First-principles data

We ran r²SCAN on TlCdHfF7 (Cmcm) and found that its depth of the hole polaron level is 3.69 eV and its self-trapping energy EST of a hole is 1.743 eV.

When Al2Ag2TeS3 (C2, monoclinic) is calculated with r²SCAN, the depth of the hole polaron level is 0.36 eV and the self-trapping energy EST of a hole is 0.075 eV.

We ran r²SCAN on wolframite-type WZnO4 and found that its depth of the hole polaron level is 1.53 eV, its self-trapping energy EST of a hole is 0.41 eV and its energy level above the VBM of a hole self-trapped on O is 1.53 eV.

We ran r²SCAN on AlGaBaO4 (C2, monoclinic) and found that its depth of the hole polaron level is 2.30 eV and its self-trapping energy EST of a hole is 0.838 eV.

When ZnK2GeO4 (Pca2_1, orthorhombic) is calculated with r²SCAN, the depth of the hole polaron level is 1.40 eV and the self-trapping energy EST of a hole is 0.61 eV.

We ran r²SCAN on Li2NiO3 (C2/m) and found that its depth of the hole polaron level is 0.44 eV and its self-trapping energy EST of a hole is 0.006 eV.

When karrooite (Ti2MgO5) is calculated with r²SCAN, the depth of the hole polaron level is 2.05 eV and the self-trapping energy EST of a hole is 0.591 eV.

When MgZnO2 (P3m1) is calculated with r²SCAN, the depth of the hole polaron level is 0.68 eV and the self-trapping energy EST of a hole is 0.19 eV.

We ran r²SCAN on raspite-type WPbO4 and found that its depth of the hole polaron level is 0.77 eV and its self-trapping energy EST of a hole is 0.074 eV.

When orthorhombic CaF2 is calculated with r²SCAN, the depth of the hole polaron level is 4.71 eV and the self-trapping energy EST of a hole is 1.856 eV.

When Li2SrSiO4 (P3121) is calculated with r²SCAN, the depth of the hole polaron level is 2.27 eV and the self-trapping energy EST of a hole is 0.84 eV.

When Ba3GeO5 (I4/mcm, tetragonal) is calculated with r²SCAN, the depth of the hole polaron level is 1.36 eV, the self-trapping energy EST of a hole is 0.57 eV and the energy level above the VBM of a hole self-trapped on O is 1.36 eV.

We ran r²SCAN on zircon-type LuVO4 (I41/amd) and found that its depth of the hole polaron level is 0.76 eV and its self-trapping energy EST of a hole is 0.289 eV.

We ran r²SCAN on Bi4Ta2O11 (P-1) and found that its depth of the hole polaron level is 1.38 eV and its self-trapping energy EST of a hole is 0.591 eV.

When Rb3PS4 (Pnma, orthorhombic) is calculated with r²SCAN+rVV10, the depth of the hole polaron level is 1.40 eV and the self-trapping energy EST of a hole is 0.435 eV.

We ran r²SCAN on CsDyZnO3 (Cmcm) and found that its depth of the hole polaron level is 1.98 eV and its self-trapping energy EST of a hole is 0.742 eV.

When GaMg2SbN4 (Pmn2_1, orthorhombic) is calculated with r²SCAN, the depth of the hole polaron level is 0.53 eV and the self-trapping energy EST of a hole is 0.153 eV.

We ran r²SCAN on LaSiO3F (P-62c, hexagonal) and found that its depth of the hole polaron level is 2.19 eV and its self-trapping energy EST of a hole is 0.815 eV.

We ran r²SCAN on ScBiCa2O6 (P2_1/c, monoclinic) and found that its depth of the hole polaron level is 1.53 eV and its self-trapping energy EST of a hole is 0.542 eV.

When otavite (CdCO3) (R-3c) is calculated with r²SCAN+rVV10, the depth of the hole polaron level is 1.24 eV and the self-trapping energy EST of a hole is 0.45 eV.

When double perovskite NbInBa2O6 is calculated with r²SCAN, the depth of the hole polaron level is 1.48 eV and the self-trapping energy EST of a hole is 0.41 eV.

When Hf3SnO8 (P2) is calculated with r²SCAN, the depth of the hole polaron level is 1.98 eV, the self-trapping energy EST of a hole is 0.74 eV and the energy level above the VBM of a hole self-trapped on O is 1.98 eV.

We ran r²SCAN on hafnon (HfSiO4) and found that its depth of the hole polaron level is 1.35 eV and its self-trapping energy EST of a hole is 0.363 eV.

When TiHf2O6 (P4_2/mnm, tetragonal) is calculated with r²SCAN, the depth of the hole polaron level is 1.37 eV and the self-trapping energy EST of a hole is 0.31 eV.

When CuAlCl4 (P-42c) is calculated with r²SCAN, the depth of the hole polaron level is 0.68 eV and the self-trapping energy EST of a hole is 0.26 eV.

When ScNaP2S6 (Fdd2, orthorhombic) is calculated with r²SCAN, the depth of the hole polaron level is 0.67 eV and the self-trapping energy EST of a hole is 0.23 eV.

When Li4Sr3Si2N6 (C2/m) is calculated with r²SCAN+rVV10, the depth of the hole polaron level is 0.64 eV and the self-trapping energy EST of a hole is 0.02 eV.

When InScF6 (R-3, rhombohedral) is calculated with r²SCAN, the depth of the hole polaron level is 4.46 eV and the self-trapping energy EST of a hole is 1.97 eV.

When AlGaZnO4 (Imma, orthorhombic) is calculated with r²SCAN, the depth of the hole polaron level is 1.28 eV and the self-trapping energy EST of a hole is 0.312 eV.

We ran r²SCAN on Ba3SnO4 (Pmn21) and found that its depth of the hole polaron level is 1.72 eV and its self-trapping energy EST of a hole is 0.54 eV.

We ran r²SCAN on RbNaS2O7 (P-1) and found that its depth of the hole polaron level is 2.82 eV and its self-trapping energy EST of a hole is 1.247 eV.

When CsHf2As3O12 (R-3c, rhombohedral) is calculated with r²SCAN, the depth of the hole polaron level is 2.42 eV and the self-trapping energy EST of a hole is 0.888 eV.